crystal  symmetry  system  functional  remark  smallest-magnitude principal value of the ¹³C hyperfine tensor [MHz]  A(¹³C) principal value (second largest in magnitude) [MHz]  ¹³C hyperfine tensor eigenvalue with the largest absolute value [MHz]  core spin-polarisation contribution to the ¹³C Fermi contact term [MHz]
4H-SiC  P63mc  Co on Si's site, 4H polytype, charge -1, spin 2, on the hexagonal site of Si, about Cs symmetry, nucleus: C with 4 Si at 1.88 to 1.89 Å, 4.77 Å from the atom with the most spin, mean of 2 alike  HSE06  the ground state is unsure  1.79  1.84  3.24  -0.31
C (carbon)  Fd-3m  monovacancy, charge -2, spin 1, about C3v symmetry, nucleus: C with 4 C at 1.50 to 1.56 Å, 1.5 Å from the atom with the most spin, mean of 6 alike  HSE06  -  -5.59  -8.29  -8.67  0.85